Simulation summary

At the r²SCAN level, NbIrCu [Pnma, #62] shows a bulk modulus of 226 GPa.
According to r²SCAN, LaCo14B2 [I4/mmm] has a bulk modulus of 177 GPa.
According to r²SCAN, NiPd4Cu3 [Im-3m] has a bulk modulus of 173 GPa.
At the r²SCAN level, Mn₃B₄ [Immm, #71] shows a bulk modulus of 242 GPa.